Calculated properties

Compound & Symmetry & Case & Method & Conduction band minimum below the vacuum level [eV] \\
\hline
(100)-oriented MgSbSe$_2$I surface & C2/m, No. 12 & 13.2 Å thick & DFT-r2SCAN & 4.52 \\
Li2HfCl6 & - & Se substituting for Cl in a sheet, 1 in 24 & HSE12s & 5.75 \\